DFT results

Interstitial P in CaF2 (Fm-3m) was studied in DD-RSH-CAM (remark: the guest may have taken a host atom's site; this charge state isn't settled), where its nearest-neighbour P–Ca distance, charge state -2 equals 2.60 Å.